Within SevenNet-0 (machine-learned potential), L12 NiPd3 (remark: without LO-TO splitting) is found to have an ω_max(Γ) of 197 1/cm. Within PET-OMat-S (machine-learned potential), Ru2Co2PdNi3 in Pmm2 (remark: without LO-TO splitting) is found to have an ω_max(Γ) of 234 1/cm. Within DFT-PBE, MgZnO2 in R-3m (remark: without LO-TO splitting) is found to have an ω_max(Γ) of 522 1/cm. Pb2SnCd2S5 in R3m was studied in PET-MAD-S 1.6 (machine-learned potential) (remark: without LO-TO splitting), where its ω_max(Γ) equals 258 1/cm.